* corundum-type In2S3, (11-20) surface plane, film 13.1 angstroms in thickness: HSE12s ionization potential 6.94 eV
* Fe2 Ni1 Te2 in #72: HSE06+D3(BJ) average DOS within approximately ±0.2 eV of the Fermi level 0.233 states/eV per atom, spin polarization near the Fermi level 5.53 %, maximum site-projected spin moment 3.373 Bohr magnetons